DFT results

Formula & Case & Method & Remark & Result \\
\hline
Tc + Sb system (two neutral atoms in free space) & ΔE = E$_{pair}$ − ΣE_atom, lowest electronic state identified & scalar-relativistic PBE0 & not checked against measurements & interatomic potential at 1.4 Å 47.37 eV; interatomic potential at 1.5 Å 30.85 eV; interatomic potential at 1.6 Å 19.33 eV; interatomic potential at 1.8 Å 6.304 eV; interatomic potential at 2 Å 0.678 eV; interatomic potential at 2.2 Å -1.492 eV \\
Ar + Sb system (two neutral atoms in free space) & ΔE = E$_{pair}$ − ΣE_atom, lowest electronic state identified & scalar-relativistic ωB97M-V & not checked against measurements & interatomic potential at 1.2 Å 77.64 eV; interatomic potential at 1.3 Å 53.73 eV; interatomic potential at 1.4 Å 37.03 eV; interatomic potential at 1.5 Å 25.50 eV; interatomic potential at 1.6 Å 17.63 eV; interatomic potential at 1.8 Å 8.660 eV \\
an isolated pair of neutral Na and Lu atoms & lowest electronic state found, relative to the separate atoms & scalar-relativistic Hartree-Fock & not checked against measurements & interatomic potential at 0.25 Å 7467.2 eV; interatomic potential at 0.3 Å 4796.0 eV; interatomic potential at 0.35 Å 3170.1 eV; interatomic potential at 0.4 Å 2182.8 eV; interatomic potential at 0.45 Å 1555.5 eV; interatomic potential at 0.5 Å 1133.2 eV \\
Ar + Se system (two neutral atoms in free space) & ΔE = E$_{pair}$ − ΣE_atom, lowest electronic state identified & scalar-relativistic ωB97M-V & not checked against measurements & interatomic potential at 0.5 Å 1185.6 eV; interatomic potential at 0.6 Å 656.9 eV; interatomic potential at 0.7 Å 399.4 eV; interatomic potential at 0.8 Å 259.6 eV; interatomic potential at 0.9 Å 173.1 eV; interatomic potential at 1 Å 115.6 eV \\
F + Cs system (two neutral atoms in free space) & ΔE = E$_{pair}$ − ΣE_atom, lowest electronic state identified & scalar-relativistic ωB97M-V & not checked against measurements & interatomic potential at 0.2 Å 8862.7 eV; interatomic potential at 0.25 Å 5457.8 eV; interatomic potential at 0.3 Å 3614.8 eV; interatomic potential at 0.35 Å 2522.2 eV; interatomic potential at 0.4 Å 1801.1 eV; interatomic potential at 0.45 Å 1302.5 eV \\
Sn + La system (two neutral atoms in free space) & ΔE = E$_{pair}$ − ΣE_atom, lowest electronic state identified & scalar-relativistic PBE0 & not checked against measurements & interatomic potential at 1.4 Å 66.08 eV; interatomic potential at 1.5 Å 45.81 eV; interatomic potential at 1.6 Å 31.42 eV; interatomic potential at 1.8 Å 13.85 eV; interatomic potential at 2 Å 5.137 eV; interatomic potential at 2.2 Å 0.771 eV \\
an isolated pair of neutral Be and Tc atoms & lowest electronic state found, relative to the separate atoms & scalar-relativistic MP2 & not checked against measurements & interatomic potential at 0.1 Å 11639.7 eV; interatomic potential at 0.125 Å 8010.6 eV; interatomic potential at 0.15 Å 5790.1 eV; interatomic potential at 0.2 Å 3389.1 eV; interatomic potential at 0.25 Å 2202.1 eV; interatomic potential at 0.3 Å 1492.6 eV \\
Al + P system (two neutral atoms in free space) & ΔE = E$_{pair}$ − ΣE_atom, lowest electronic state identified & scalar-relativistic ωB97M-V & not checked against measurements & interatomic potential at 0.125 Å 9980.7 eV; interatomic potential at 0.15 Å 7343.1 eV; interatomic potential at 0.2 Å 4300.9 eV; interatomic potential at 0.25 Å 2702.9 eV; interatomic potential at 0.3 Å 1806.4 eV; interatomic potential at 0.35 Å 1277.7 eV \\
an isolated pair of neutral Ti and Pd atoms & lowest electronic state found, relative to the separate atoms & scalar-relativistic Hartree-Fock & not checked against measurements & interatomic potential at 0.25 Å 10395.7 eV; interatomic potential at 0.3 Å 6849.8 eV; interatomic potential at 0.35 Å 4593.3 eV; interatomic potential at 0.4 Å 3213.3 eV; interatomic potential at 0.45 Å 2315.9 eV; interatomic potential at 0.5 Å 1709.4 eV \\
Sr + Tc system (two neutral atoms in free space) & ΔE = E$_{pair}$ − ΣE_atom, lowest electronic state identified & scalar-relativistic LDA & not checked against measurements & interatomic potential at 0.3 Å 9936.5 eV; interatomic potential at 0.35 Å 6684.1 eV; interatomic potential at 0.4 Å 4743.2 eV; interatomic potential at 0.45 Å 3368.1 eV; interatomic potential at 0.5 Å 2404.3 eV; interatomic potential at 0.6 Å 1328.3 eV \\
Sc + Xe system (two neutral atoms in free space) & ΔE = E$_{pair}$ − ΣE_atom, lowest electronic state identified & scalar-relativistic Hartree-Fock & not checked against measurements & interatomic potential at 0.6 Å 1082.8 eV; interatomic potential at 0.7 Å 652.3 eV; interatomic potential at 0.8 Å 422.8 eV; interatomic potential at 0.9 Å 288.2 eV; interatomic potential at 1 Å 199.8 eV; interatomic potential at 1.1 Å 137.5 eV \\
P + Fe system (two neutral atoms in free space) & ΔE = E$_{pair}$ − ΣE_atom, lowest electronic state identified & scalar-relativistic Hartree-Fock & not checked against measurements & interatomic potential at 1.1 Å 41.24 eV; interatomic potential at 1.2 Å 27.20 eV; interatomic potential at 1.3 Å 18.32 eV; interatomic potential at 1.4 Å 12.52 eV; interatomic potential at 1.5 Å 8.684 eV; interatomic potential at 1.6 Å 5.999 eV \\
O + Re system (two neutral atoms in free space) & ΔE = E$_{pair}$ − ΣE_atom, lowest electronic state identified & scalar-relativistic PBE0 & not checked against measurements; lacks spin-orbit coupling, which matters here & interatomic potential at 0.8 Å 145.1 eV; interatomic potential at 0.9 Å 80.72 eV; interatomic potential at 1 Å 44.24 eV; interatomic potential at 1.1 Å 22.44 eV; interatomic potential at 1.2 Å 9.389 eV; interatomic potential at 1.3 Å 1.792 eV \\
an isolated pair of neutral Ag and In atoms & lowest electronic state found, relative to the separate atoms & scalar-relativistic LDA & not checked against measurements & interatomic potential at 1.4 Å 44.89 eV; interatomic potential at 1.5 Å 28.19 eV; interatomic potential at 1.6 Å 17.16 eV; interatomic potential at 1.8 Å 5.331 eV; interatomic potential at 2 Å 0.339 eV; interatomic potential at 2.2 Å -1.703 eV \\
an isolated pair of neutral Nb and Ru atoms & lowest electronic state found, relative to the separate atoms & scalar-relativistic r²SCAN & not checked against measurements & interatomic potential at 0.3 Å 10709.0 eV; interatomic potential at 0.35 Å 7303.2 eV; interatomic potential at 0.4 Å 5154.8 eV; interatomic potential at 0.45 Å 3616.4 eV; interatomic potential at 0.5 Å 2611.7 eV; interatomic potential at 0.6 Å 1474.6 eV \\
an isolated pair of neutral H and Ag atoms & lowest electronic state found, relative to the separate atoms & scalar-relativistic Hartree-Fock & not checked against measurements & interatomic potential at 0.25 Å 617.5 eV; interatomic potential at 0.3 Å 421.9 eV; interatomic potential at 0.35 Å 294.1 eV; interatomic potential at 0.4 Å 207.5 eV; interatomic potential at 0.45 Å 148.0 eV; interatomic potential at 0.5 Å 106.8 eV \\
Cr + Tl system (two neutral atoms in free space) & ΔE = E$_{pair}$ − ΣE_atom, lowest electronic state identified & scalar-relativistic PBE0 & not checked against measurements & interatomic potential at 0.3 Å 10726.8 eV; interatomic potential at 0.35 Å 7131.2 eV; interatomic potential at 0.4 Å 4859.3 eV; interatomic potential at 0.45 Å 3428.5 eV; interatomic potential at 0.5 Å 2489.3 eV; interatomic potential at 0.6 Å 1366.7 eV \\
He + Kr system (two neutral atoms in free space) & ΔE = E$_{pair}$ − ΣE_atom, lowest electronic state identified & scalar-relativistic ωB97M-V & the same calculation in r2SCAN missed its lab check on noble gases' repulsion below 80 eV & interatomic potential at 0.7 Å 73.01 eV; interatomic potential at 0.8 Å 48.72 eV; interatomic potential at 0.9 Å 34.62 eV; interatomic potential at 1 Å 25.46 eV; interatomic potential at 1.1 Å 18.80 eV; interatomic potential at 1.2 Å 13.88 eV \\
free pair of neutral hydrogen atoms & ΔE = E$_{pair}$ − ΣE_atom, lowest electronic state identified & scalar-relativistic PBE0 & not checked against measurements & interatomic potential at 0.05 Å 237.3 eV; interatomic potential at 0.07 Å 155.6 eV; interatomic potential at 0.1 Å 95.03 eV; interatomic potential at 0.125 Å 67.32 eV; interatomic potential at 0.15 Å 49.27 eV; interatomic potential at 0.2 Å 27.68 eV \\
Li + Zr system (two neutral atoms in free space) & ΔE = E$_{pair}$ − ΣE_atom, lowest electronic state identified & scalar-relativistic ωB97M-V & not checked against measurements & interatomic potential at 2.4 Å -0.552 eV \\
Mo + Rh system (two neutral atoms in free space) & ΔE = E$_{pair}$ − ΣE_atom, lowest electronic state identified & scalar-relativistic MP2 & not checked against measurements; less sure, as one determinant describes the pair poorly & interatomic potential at 1 Å 184.3 eV; interatomic potential at 2 Å -2.485 eV \\
Mg + Cr system (two neutral atoms in free space) & ΔE = E$_{pair}$ − ΣE_atom, lowest electronic state identified & scalar-relativistic ωB97M-V & not checked against measurements & interatomic potential at 1.6 Å 6.971 eV; interatomic potential at 1.8 Å 3.571 eV; interatomic potential at 2 Å 1.686 eV; interatomic potential at 2.2 Å 0.651 eV; interatomic potential at 2.4 Å 0.119 eV; interatomic potential at 2.6 Å -0.123 eV \\
an isolated pair of neutral Mg and Sb atoms & lowest electronic state found, relative to the separate atoms & scalar-relativistic ωB97M-V & not checked against measurements & interatomic potential at 1.2 Å 46.77 eV; interatomic potential at 1.3 Å 32.42 eV; interatomic potential at 1.4 Å 22.95 eV; interatomic potential at 1.5 Å 16.46 eV; interatomic potential at 1.6 Å 11.65 eV; interatomic potential at 1.8 Å 5.554 eV \\
Cr + La system (two neutral atoms in free space) & ΔE = E$_{pair}$ − ΣE_atom, lowest electronic state identified & scalar-relativistic MP2 & not checked against measurements & interatomic potential at 0.9 Å 236.5 eV; interatomic potential at 1 Å 142.8 eV; interatomic potential at 1.1 Å 88.08 eV; interatomic potential at 1.2 Å 54.47 eV; interatomic potential at 1.8 Å 1.520 eV; interatomic potential at 2 Å 0.703 eV \\